First-principles data

ScGaO3 (R3c) by DFT-r2SCAN (remark: doubtful: it includes the strain energy of another functional's geometry) => E_mix (ref. Sc2O3 and Ga2O3, both R-3c) 28.99 meV per atom